Computed values

Crystal, Symmetry, Case, Theory, Remark, Result
F_O in low-density a-InGaZnO4 (4.75 g/cm³), -, "original site bonds O–Ga 1.83 Å, O–Zn 2.00 Å, O–In 2.06 Å, EF = E_CBM, chemical potentials from ½F2 and ½O2", DFT (r2SCAN), a learned potential made the glass; not checked against measurements; one site in one model; in a larger cell the conduction band may take its electrons; includes a lasting rearrangement of the glass, formation energy (charge -1) 0.21 eV
AlF3 (bulk), R-3c, etch reaction AlF3(s) + 3 HCOOH(g) → Al(HCOO)3(g) + 3 HF(g), r2SCAN+rVV10, -, overall reaction energy per atom removed 3.22 eV
the reaction 4 Al(C2H5)3(g) + TiCl4(g) → Ti(s) + 4 Al(C2H5)2Cl(g) + 4 C2H4(g) + 2 H2(g), -, -, ωB97M(2) with measured sublimation enthalpies, the same calculation in ωB97M-V missed its lab check, reaction enthalpy at 298 K 2.50 eV
"wurtzite AlN with 50% Sc on the cation sublattice, the Sc atoms filling neighboring basal planes in turn", -, "variable-cell relaxation to zero stress, Al24Sc24N48 supercell", DFT (PBEsol), -, static permittivity perpendicular to c (at fixed strain) 11.01; static permittivity along c (at fixed strain) 12.86